Computed values

Task: estimate the PBEsol on HSE06 geometries result for oxygen-site nitrogen complexed with indium-site titanium in bixbyite diindium trioxide (space group Ia3̄, #206) (+3 charge state, spin-1/2, at the In site with 6 O neighbors at an average distance of 2.19 Å, near-C1 symmetry).
Answer: total spin population on the In atoms 0.04 electrons, total spin population on the N atoms 0.57 electrons, total spin population on the O atoms 0.40 electrons and total spin population on the Ti atoms -0.01 electrons

Q: What does PBEsol on HSE06 geometries give for a phosphorus-on-indium antisite defect in cubic indium monophosphide (space group F4̄3m, #216) (+1 charge state, S = 1/2, near-C3v symmetry) (remark: its structure isn't quite that of the measured centre)?
A: The total spin population on the In atoms is 0.17 electrons and the total spin population on the P atoms is 0.83 electrons.